{"formula": "ordered Sn0.5Ge0.5C4", "sg": "No. 8", "xc": "PET-MAD-S 1.6 (machine-learned potential)", "GH [GPa]": 202.2, "VRH Young's modulus [GPa]": 483.8, "highest zone-center phonon frequency of the computed cell [cm⁻¹]": 1090, "VRH Poisson's ratio": 0.196, "longitudinal acoustic velocity (polycrystalline average) [km s⁻¹]": 9.758, "transverse elastic wave velocity in the polycrystal [km s⁻¹]": 5.999}
{"formula": "YNbO4", "sg": "P2/c", "case": "neutral Nb interstitial, 24-atom cell", "xc": "MVS", "net spin magnetisation per cell [μB]": 1, "highest spin moment of any atom [μB]": 0.394}
{"formula": "Co2PtTe4", "sg": "I41/amd", "case": "P substituting for Te, 1 in 16", "xc": "BEEF-vdW", "remark": "doubtful: it includes the strain energy of another functional's geometry", "energy of substitution [eV]": 0.32}
{"formula": "Sr2InSn", "sg": "No. 225", "case": "neutral strontium-site vacancy, 32-atom cell", "xc": "HSE06", "near-Fermi-level density of states (DOS, window half-width ≈ 0.4 eV) [states/eV per atom]": 0.516}